{"compound": "Ga2O3 in the amorphous phase", "system": "Ga atom (bonded to 4 O; to 5 O without the defect; 3.61 Å from the defect) at an O vacancy with one H 2.5 Å away (charge -1; as H on metal; the missing O was bonded to 3 Ga; the metals nearest to the vacant site are Ga at 1.1 Å, Ga at 1.6 Å, Ga at 2.5 Å, Ga at 3.1 Å and Ga at 3.4 Å)", "method": "r²SCAN", "remark": "such values missed their lab check; a learned potential made the glass; metals trap two of the electrons", "⁷¹Ga C_Q [MHz]": 11.3, "ηQ": 0.83}
{"compound": "amorphous In-Ga mixed oxide with a molar In-to-Ga ratio of 1:2", "system": "Ga atom (neighbours O at 1.83, 1.89, 1.90 and 1.91 Å; H at 1.74 Å; nearest metal In at 2.90 Å; 1.74 Å from the defect) at interstitial H (charge -1; as H on metal; nearest metals Ga at 1.7 Å, In at 1.9 Å, In at 2.4 Å, Ga at 2.9 Å and Ga at 3.4 Å)", "method": "HSE06 on r2SCAN geometries", "remark": "such values missed their lab check; a learned potential made the glass; usually not the lowest form at this charge", "⁷¹Ga C_Q [MHz]": 19.0, "ηQ": 0.18}
{"compound": "amorphous In-Ga oxide (In:Ga = 1:5)", "system": "Ga atom (neighbours O at 1.84, 1.84 and 1.84 Å; H at 1.62 Å; nearest metal In at 2.98 Å; 1.59 Å from the defect) at an O vacancy holding one H (charge +1; as H on metal; the missing O was bonded to 1 In and 2 Ga; nearest metals Ga at 1.6 Å, In at 2.3 Å, Ga at 2.7 Å, Ga at 2.9 Å and Ga at 3.2 Å)", "method": "HSE06 on r2SCAN geometries", "remark": "such values missed their lab check; a learned potential made the glass; includes a lasting rearrangement of the glass", "⁷¹Ga C_Q [MHz]": 10.9, "ηQ": 0.27}
{"compound": "amorphous Ga-Zn oxide (Ga:Zn = 5:1)", "system": "Ga atom (bonded to 4 O at 1.85 to 1.87 Å), defect-free, quenched sample 5", "method": "r²SCAN", "remark": "such values missed their lab check; a learned potential made the glass", "⁷¹Ga C_Q [MHz]": -17.1, "ηQ": 0.43}